Sb adatom on a free-standing 1H-TaS2 monolayer containing a single top-layer S vacancy, adatom arriving from the upper side, at its relaxed position | rev-vdW-DF2 (remark: the same calculation in r2SCAN+rVV10 missed its lab check) | z − z_mid, with z_mid the mid-plane of the sheet: 2.27 angstrom
bare ruthenium(0001), H2O adsorbed on a full inhibitor layer of ethanol (bound by EtOH → C2H5O* + ½ H2; 5.7 per nm²), cell footprint 1.57 nm², gas pressure set to 10 Pa | transition-state theory on r2SCAN+rVV10 (remark: this method missed its lab check on layers' densities and losses; includes a rearrangement of the surface) | log10 θ_mol,eq (fractional, non-reactive) at 250 °C: -6.9
amorphous In-Ga mixed oxide with a molar In-to-Ga ratio of 3:1, O atom (bonded to 3 In; 2.52 Å from the defect) at interstitial H (charge -1; as H on metal; nearest metals In at 1.8 Å, In at 2.1 Å, In at 3.1 Å, In at 3.5 Å and In at 3.7 Å) | LAK on r2SCAN geometries (remark: such values missed their lab check; a learned potential made the glass; usually not the lowest form at this charge) | electric quadrupole coupling constant C_Q of the O-17 nucleus: 2.99 MHz
amorphous InGaZnO4 with a low mass density of 4.75 g cm⁻³, O atom (neighbours Zn at 2.05 Å (which has 4 O), In at 2.17 Å (5 O), In at 2.19 Å (3 O), In at 2.30 Å (6 O); 2.94 Å from the defect) at an O vacancy (charge 0; the missing O was bonded to 2 In and 1 Zn; nearest metals In at 1.8 Å, Zn at 2.2 Å, In at 2.5 Å, Ga at 3.3 Å and In at 3.6 Å), spectral broadening 1 eV, measured ZnO peak used as the energy calibration standard | LAK with a full core hole on r2SCAN geometries (remark: such values missed their lab check; a learned potential made the glass; includes a lasting rearrangement of the glass) | leading-edge position of the O K-edge XAS at σ_abs = 0.25 Mb: 531.07 eV | absorption-weighted mean photon energy ⟨E⟩ at the O K edge from 528 to 548 eV: 538.11 eV | position of the 1st of 4 absorption peaks at the O K edge: 533.4 eV | photon energy of O K-edge absorption peak 2 of 4: 535.9 eV | O K-edge XANES peak position (peak 3 of 4): 538.6 eV | O K-edge XANES peak energy (peak 4 of 4): 541.3 eV
fluorinated ZrO2(001) (monoclinic), 7.5 bridging F nm⁻², after adsorption of 7.5 HF nm⁻², cell area 1.07 nm² | r2SCAN+rVV10 (remark: a rebuilt layer, which a real surface needn't reach; from a provisional projection) | H-O ICOHP (avg.), added H attached to 1 O: -9.27 eV | average covalent bond order ICOBI between H and O for newly added H bonded to 1 O: 0.75
gas-phase dissociative electron attachment e⁻ + Ti(NCO)(OMe)3 → Ti(NCO)(OMe)2⁻ + OCH3 | ωB97M-V//ωB97X-D3(BJ) (remark: not checked against measurements; a ground state's spin is unsure) | thermochemical threshold at 0 K: 3.13 eV
α-aluminium oxide (space group R-3c), In-on-Al substitution, +1 charge state, S = 1/2, symmetry close to C1 | r2SCAN on HSE06 geometries | total net spin on aluminum atoms: -0.02 electrons | total net spin on indium atoms: 0.01 electrons | total net spin on oxygen atoms: 1.01 electrons
amorphous HfO2 with 6.7 OH per nm², reaction C3H7Cl2OSi* + H2O → C3H8Cl2OSi + OH* at a full inhibitor layer of trichloro(propyl)silane (bound by Si(nPr)Cl3 + H* → SiC3H7Cl2* + HCl; 2.5 per nm²), 1.19 nm² cell | r2SCAN+rVV10 (remark: one patch of a glass that a learned potential made) | ΔE_ZPE of the transition state with respect to the isolated reactants: 0.04 eV
isolated neutral Mn–Pb atom pair, lowest-energy state found, zero impact parameter, as a function of c.m. collision energy | scalar-relativistic r2SCAN (remark: not checked against measurements) | classical turning point at 300 eV: 0.896 angstrom | classical turning point at 1000 eV: 0.659 angstrom | classical turning point at 3000 eV: 0.4775 angstrom
an isolated pair of neutral Ru and Re atoms, lowest electronic state found, relative to the separate atoms | scalar-relativistic Hartree-Fock (remark: not checked against measurements) | interaction potential at an internuclear distance of 0.8 Å: 657.8 eV | interaction potential at an internuclear distance of 0.9 Å: 387.5 eV | interaction potential at an internuclear distance of 1 Å: 231.6 eV
one Kr atom on free-standing monolayer h-BN with a six-atom hole (one ring) whose 6 rim atoms each carry one H, translocation transition state | r2SCAN+rVV10 | harmonic frequency of the adsorbate's highest mode (frozen substrate): 148 1/cm | wavenumber of the guest's 2nd highest vibration in the harmonic approximation (sheet immobilised): 144 1/cm
cristobalite-like germanium(IV) selenide (space group I-42d), Mg-on-Ge substitution | r2SCAN+rVV10 | nearest-neighbor Mg-Se distance (charge state 0): 2.46 angstrom | displacement of Mg from the lattice site in charge state 0: 1.66 angstrom | nearest-neighbor Mg-Se distance (charge state -1): 2.51 angstrom | displacement of Mg from the lattice site in charge state -1: 0.11 angstrom | nearest-neighbor Mg-Se distance (charge state -2): 2.54 angstrom | displacement of Mg from the lattice site in charge state -2: 0.02 angstrom